Calculated properties

Crystal	Method	Remark	Result
Im-3m Cs(100) on P4mm BaTiO3(100)	r²SCAN+rVV10	this method failed a lab check: work of separation	work of interfacial separation 1.08 J m-2
I41/amd Sn(100) on P-4m2 InGaAs2(100) [zincblende (110)]	r²SCAN+rVV10	this method failed a lab check: work of separation	work of interfacial separation 0.711 J m-2
B₆P (10-11) on AlSb (110)	r²SCAN+rVV10	-	work of interfacial separation 2.06 J m-2; shortest distance across the interface 2.13 Å; interface dipole 0.970 eV
MoSe₂ (0001) on CeO₂ (111)	r²SCAN+rVV10	-	work of interfacial separation 0.372 J m-2; shortest distance across the interface 3.07 Å; interface dipole -0.0156 eV
Im-3m Na(111) on P6/mmm YCu5(0001)	r²SCAN+rVV10	-	work of interfacial separation 1.33 J m-2; shortest distance across the interface 2.72 Å; work function of the film minus that of the substrate -1.98 eV
cubic ZnS (110) on GeSe (001)	r²SCAN+rVV10	-	work of interfacial separation 0.387 J m-2; shortest distance across the interface 2.67 Å; interface dipole 0.704 eV
LaTe (100) on NdTe (100)	r²SCAN+rVV10	-	work of interfacial separation 1.15 J m-2; shortest distance across the interface 3.17 Å; work function of the film minus that of the substrate -0.110 eV
P-3m1 SnSe2(0001) on P63/mmc MoSe2(0001), fit 2	r²SCAN+rVV10	-	work of interfacial separation 0.281 J m-2; shortest distance across the interface 3.52 Å; interface dipole 0.162 eV
RbDyS₂ (10-14) on PbSe (110)	r²SCAN+rVV10	-	work of interfacial separation 0.465 J m-2; shortest distance across the interface 2.94 Å; interface dipole -0.718 eV
NiAl (110) on RuAl (110)	r²SCAN+rVV10	-	work of interfacial separation 5.09 J m-2; shortest distance across the interface 2.48 Å; work function of the film minus that of the substrate 0.0900 eV
I4/mmm ZrH2(101) on Fm-3m NdTe(100)	r²SCAN+rVV10	-	work of interfacial separation 1.07 J m-2; shortest distance across the interface 2.32 Å; work function of the film minus that of the substrate 0.642 eV
P63/mmc MoSe2(0001) on Fm-3m K2O(111)	r²SCAN+rVV10	-	work of interfacial separation 0.374 J m-2; shortest distance across the interface 3.27 Å; interface dipole 2.35 eV